Computed values

| Crystal | Space group | System | Functional | Result |
|---|---|---|---|---|
| Sn$_{4}$SeS$_{5}$Te$_{2}$ | P1, triclinic | same cell size and shape as Pt$_{4}$SeS$_{5}$Te$_{2}$ | optB86b-vdW | computed E$_{g}$ 0.00 eV |
| SnCu$_{2}$SiP$_{4}$ | I-4, tetragonal | - | DFT (PBEsol) | elastic stiffness c33 122.3 GPa; elastic stiffness c44 31.49 GPa; ν (Hill average) 0.395 |